Calculated properties

[DFT-PBEsol] diffusion of the interstitial C along the Σ3 (111)[1-10] symmetric tilt grain boundary in CsCl-type RhAl (remark: not checked against measurements): segregation energy referenced to the identical defect in bulk RhAl (negative values favor segregation) = -2.14 eV
[DFT-PBEsol] diffusion of the Rh vacancy along the coincidence interface of RhAl(110) with O-terminated α-quartz SiO2(0001), matched at 10:6 surface cells, rotated by 0°, SiO2 strained by 0.9% and -1.1% (remark: the same calculation in r2SCAN missed its lab check; an idealized interface; metastable, as the host can rebuild around the defect): segregation energy referenced to the identical defect in bulk RhAl (negative values favor segregation) = -1.60 eV